Computed values

amorphous SiO2 with 4.1 OH per nm², etch step (*O)2SiF(OH) + HF(g) + NH3(g) → (*O)2SiF2 + H2O(g) + NH3(g) (HF replacing OH, with NH3 as the proton's relay), at a site where one Si atom starts bonded to F at 1.59, O at 1.59, O at 1.61, O at 1.63 Å, 1.45 nm² cell | RPBE//r²SCAN+rVV10 (remark: r2SCAN+rVV10 missed its lab check on barriers; a higher saddle may lie on the way; a lower path may exist; one patch of a glass that a learned potential made; one site of one small amorphous model; the reference surface relaxed to a lower form; the saddle covers only a later part of the step; the surface is metastable, as it has a lower form) | E(TS) − E(adsorbed state): 0.63 eV | transition-state energy relative to the separated reactants: -0.13 eV | overall barrier including desorption (largest rise from any state to a later one): 0.63 eV